{"compound": "AlRhPdZn", "space_group": "#216", "method": "r2SCAN", "average DOS within approximately ±0.2 eV of the Fermi level [states/eV per atom]": 0.412, "average electron speed at the Fermi level [10⁵ m/s]": 5.643}
{"compound": "Ca2PI", "space_group": "R-3m", "method": "PET-OMAD-S (machine-learned potential)", "elastic stiffness c44 [GPa]": 19.05, "Poisson's ratio (Voigt–Reuss–Hill average)": 0.240, "speed of sound (longitudinal, polycrystalline) [km s⁻¹]": 4.232, "transverse elastic wave velocity in the polycrystal [km s⁻¹]": 2.475, "θD^el [K]": 267.4}
{"compound": "Nb6MoPt", "space_group": "#200", "method": "PET-OMat-S (machine-learned potential)", "softest optical mode frequency at q = 0 (negative if unstable) [cm-1]": 107.6}
{"compound": "Li2BiSbTe4", "space_group": "P2/m", "method": "r²SCAN+D3(BJ)", "remark": "doubtful", "mean electronic dielectric constant ε∞": 15.82, "long-wavelength refractive index n∞ averaged over polarisation directions": 3.978}